Calculated properties

We ran r2SCAN on a (001) film of Ba2CuP2O8 (about 13 Å thick, with Se for the outermost O) and found that its maximum local spin moment is 0.495 μB.
When P substituting for Se (site 2 of 6) in In3AlSe6 (Cm) (1 in 18) is calculated with PET-OMat-S (machine-learned potential) (remark: doubtful: it includes the strain energy of another functional's geometry), the substitution energy is 2.10 eV.
When an Y dopant on an Au site (Y_Au) in Nb₃Au₂ intermetallic (I4/mmm) (1 out of 10) is calculated with r2SCAN, the DOS within ~0.4 eV of EF is 0.672 states/eV per atom.
We ran BEEF-vdW on Ni substituting for Cu (14-fold site) in WRuCu2Al6 (C2) (1 in 6) (remark: doubtful: it includes the strain energy of another functional's geometry) and found that its substitution energy is -0.83 eV.